{"formula": "KBa2BiO5", "sg": "#71", "xc": "SG4", "remark": "doubtful", "hole effective mass (harmonic mean over directions) [m_e]": 1.808}
{"formula": "In2Al4As5Sb", "sg": "P3m1", "case": "+1% biaxial strain in the (0001) plane", "xc": "r2SCAN", "hole effective mass (harmonic mean over directions) [m_e]": 0.258, "E(ε) − E(0) [meV per atom]": 2.278, "direction-averaged in-plane stress σip (positive for tension) [GPa]": 1.411}
{"formula": "C6H6O4", "sg": "#4", "case": "P = 1 GPa", "xc": "r²SCAN+D3(BJ)-ATM", "remark": "doubtful", "hole effective mass (harmonic mean over directions) [m_e]": 3.174}
{"formula": "Hf3ZrO8", "sg": "I-42m", "case": "+2% biaxial strain in the (001) plane", "xc": "vdW-DF-cx", "remark": "doubtful", "hole effective mass (harmonic mean over directions) [m_e]": 1.422}
{"formula": "GaSb3S2Se2Te2", "sg": "Cm", "xc": "r²SCAN+D3(BJ)", "hole effective mass (harmonic mean over directions) [m_e]": 0.402}
{"formula": "LiSc2BiO6", "sg": "#146", "case": "(0001)-plane biaxial strain: -1.5%", "xc": "AM05", "hole effective mass (harmonic mean over directions) [m_e]": 1.865}
{"formula": "Ca2TeF2", "sg": "P-3m1", "case": "-1.5% biaxial strain in the (11-20) plane, other dimensions held", "xc": "HSE06", "remark": "doubtful", "hole effective mass (harmonic mean over directions) [m_e]": 0.580}
{"formula": "Nb2MoO8", "sg": "#35", "case": "P = 2.5 GPa", "xc": "GLLB-SC", "hole effective mass (harmonic mean over directions) [m_e]": 2.682}
{"formula": "YAuO2", "sg": "#194", "case": "uniaxially strained by -1.5% along [11-20]", "xc": "PBEsol", "hole effective mass (harmonic mean over directions) [m_e]": 0.734, "E(ε) − E(0) [meV per atom]": 1.672, "σ_uniaxial (tensile > 0) [GPa]": -2.061}
{"formula": "N", "sg": "#71", "case": "P = 1.5 GPa", "xc": "TASK", "remark": "doubtful", "hole effective mass (harmonic mean over directions) [m_e]": 4.299}
{"formula": "Al6MoO12", "sg": "R-3", "xc": "PBEsol", "remark": "doubtful", "hole effective mass (harmonic mean over directions) [m_e]": 0.993}
{"formula": "ordered Hf0.25Zr0.75O2", "sg": "#21", "case": "lattice fixed to that of HfTi3O8", "xc": "r2SCAN", "hole effective mass (harmonic mean over directions) [m_e]": 0.951}
{"formula": "C6H4ClNO", "sg": "#4", "case": "P = 1.5 GPa", "xc": "r²SCAN+D4", "remark": "doubtful", "hole effective mass (harmonic mean over directions) [m_e]": 4.957}
{"formula": "ordered Sn0.625Ge0.375O", "sg": "#107", "xc": "PBEsol", "hole effective mass (harmonic mean over directions) [m_e]": 1.145, "median optical transition energy E_med [eV]": 4.213}
{"formula": "C5H5BrClN", "sg": "#29", "case": "P = 0.5 GPa", "xc": "HISS", "remark": "doubtful", "hole effective mass (harmonic mean over directions) [m_e]": 3.698}
{"formula": "C16H11ClO", "sg": "P1", "xc": "r²SCAN+rVV10", "hole effective mass (harmonic mean over directions) [m_e]": 2.493}